strontium tin sulfide (Sr$_3$SnS$_4$) (I4/mmm), (100) slab, terminated by Sr$_3$SnS$_4$ over Sr$_3$SnS$_4$, from the bulk band edges / r2SCAN+rVV10 / electron affinity: 2.45 eV